First-principles data

* InAlO$_{3}$ (space group R3m), point defect $\mathrm{Al_{In}}^{0}$, calculated in a cell of 35 atoms: PBE average displacement of first-nearest-neighbor atoms away from the defect site -0.189 Å, max. displacement of host atoms 0.210 Å
* Be$_{3}$ZnO$_{4}$ (space group Amm2), point defect $\mathrm{Be_{Zn}}^{0}$, calculated in a cell of 32 atoms: PBE average displacement of first-nearest-neighbor atoms away from the defect site -0.234 Å, max. displacement of host atoms 0.248 Å